DFT results

PBE run on AuUSe [P4/nmm] finished: density = 12.45 g/cm^3, signed distance to the hull of all other phases (positive above) = 72 meV atom⁻¹, E_coh per atom = 4.67 eV/atom, DOS(EF) = 2.10 per eV per atom